G₀W₀@HSE06 run on SrGa₂GeSiO₈ (space group P2₁/c), start: HSE06 finished: least direct gap by G0W0 from HSE06 = 7.29 eV, excess of the least direct gap over the band gap by G0W0 from HSE06 = 0.00 eV
G₀W₀@HSE06 run on K8Pb2O7(O2) (space group P1) finished: least direct gap by G0W0 from HSE06 = 4.30 eV, excess of the least direct gap over the band gap by G0W0 from HSE06 = 0.04 eV
G₀W₀@HSE06 run on YAl₃N₄ (space group Cm) finished: least direct gap by G0W0 from HSE06 = 5.00 eV, excess of the least direct gap over the band gap by G0W0 from HSE06 = 0.58 eV
G₀W₀@HSE06 run on Al₅N₆ (space group Imm2) finished: least direct gap by G0W0 from HSE06 = 2.86 eV, excess of the least direct gap over the band gap by G0W0 from HSE06 = 0.12 eV
G₀W₀@HSE06 run on CaLaMgTaO₆ (space group P2₁), start: HSE06 finished: least direct gap by G0W0 from HSE06 = 7.08 eV, excess of the least direct gap over the band gap by G0W0 from HSE06 = 0.00 eV
G₀W₀@HSE06 run on MgPdW2O8 (space group P42/mmc), start: HSE06 finished: least direct gap by G0W0 from HSE06 = 5.43 eV, excess of the least direct gap over the band gap by G0W0 from HSE06 = 0.02 eV
G₀W₀@HSE06 run on Na2ZnOF2 (space group Cmc21) finished: least direct gap by G0W0 from HSE06 = 6.46 eV, excess of the least direct gap over the band gap by G0W0 from HSE06 = 0.04 eV
G₀W₀@HSE06 run on YbHgCl₂ (space group P3̄m1), start: HSE06 finished: least direct gap by G0W0 from HSE06 = 2.72 eV, excess of the least direct gap over the band gap by G0W0 from HSE06 = 0.00 eV
G₀W₀@HSE06 run on Sc2Ge2NF13 (space group P-1), start: HSE06 finished: least direct gap by G0W0 from HSE06 = 5.45 eV, excess of the least direct gap over the band gap by G0W0 from HSE06 = 0.02 eV
G₀W₀@HSE06 run on Cd₅MnO₄(OH)₇F₂ (space group P3m1) finished: least direct gap by G0W0 from HSE06 = 5.01 eV, excess of the least direct gap over the band gap by G0W0 from HSE06 = 0.10 eV
G₀W₀@HSE06 run on K₄PbO₄ (space group P1̄), start: HSE06 finished: least direct gap by G0W0 from HSE06 = 4.59 eV, excess of the least direct gap over the band gap by G0W0 from HSE06 = 0.00 eV
G₀W₀@HSE06 run on BaPtI4 (space group I4/mcm), start: HSE06 finished: least direct gap by G0W0 from HSE06 = 2.92 eV, excess of the least direct gap over the band gap by G0W0 from HSE06 = 0.05 eV